Within HSE06 ΔSCF on r2SCAN+rVV10 geometries, an N atom (in C4H13N2OSn; bonded to 2 C and Sn) of the adsorbed product of the step O-Sn(NMe2)3* + H2O → O-Sn(NMe2)2(OH)* + HNMe2 (earlier: Sn(NMe2)4 binds at O-H and loses NMe2 as HNMe2) on hydroxylated monoclinic HfO2(-111), with 2.3 terminal OH and 2.3 bridging OH per nm² (coverage 0.76 per nm²) (remark: not checked against measurements; the product may have lower forms) is found to have a N 1s binding energy shift with respect to N bound to 2 C and one Sn in gas-phase TDMASn of -0.11 eV.

An N atom (bonded to 2 C and Ta; one of 4 alike) of intact adsorbed Ta(NMe2)5 on F-terminated Si(100)-(2×1) (one F per dimer atom) (0.85 nm⁻² coverage) was studied in r2SCAN ΔSCF on r2SCAN+rVV10 geometries (remark: not checked against measurements; at best metastable, as a reacted form is lower), where its N 1s BE shift, ref. N bonded to 2 C and Ta in gaseous Ta(NMe2)5, averaged over 5 such atoms equals 0.90 eV, its initial-state N 1s chemical shift relative to N bonded to 2 C and Ta in gaseous PDMAT, averaged over 5 such sites equals 2.06 eV and its final-state contribution to the N 1s core-level shift vs. N bonded to 2 C and Ta in gas-phase Ta(NMe2)5, averaged over 5 such atoms equals -1.16 eV.